At the DFT-r2SCAN level, Hf₅AuSb₃ (P6₃/mcm) shows an interband contribution to ε2 at 3 eV of 12 and an interband contribution to ε2 at 5 eV of 12.